monoclinic InGaZnO₄ in P2/m, no. 10, N–Si defect pair (N_{O}–Si_{Ga}), cation-ordered structure, lowest-energy configuration for each charge state | HSE06 (remark: the supercell may bias an open shell's anisotropy; not checked against measurements) | lowest principal value of the elastic dipole (positive if it expands the crystal) (charge +1, Fermi level at the valence band top) -6.0 eV | middle principal value of the elastic dipole (positive if it expands the crystal) (charge +1, Fermi level at the valence band top) -3.2 eV | highest principal value of the elastic dipole (positive if it expands the crystal) (charge +1, Fermi level at the valence band top) 4.5 eV